DFT results

PBE+U predicts that Pb2CoZnS4 (P4/mmm) (remark: doubtful) has a net magnetic moment μ of 0.1 Bohr magnetons per atom. r2SCAN+rVV10 predicts that PbTi2HfO6 (P4/mmm) has a net magnetic moment μ of 0.2 Bohr magnetons per atom.